{"formula": "rhodium zirconium germanide (Rh2ZrGe)", "sg": "#63", "xc": "DFT-r2SCAN", "states at the Fermi level [per eV per atom]": 0.51}
{"formula": "lanthanum rhodium palladium germanide (La2RhPd3Ge4)", "sg": "#115", "xc": "DFT-r2SCAN", "field gradient Vzz (La) [×10²¹ V/m²]": 2.59, "field gradient's asymmetry (La)": 0.65, "quadrupole coupling size (La) [MHz]": 12.9, "highest NQR line (La) [MHz]": 2.64, "field gradient Vzz (Rh) [×10²¹ V/m²]": -2.63, "field gradient's asymmetry (Rh)": 0.00}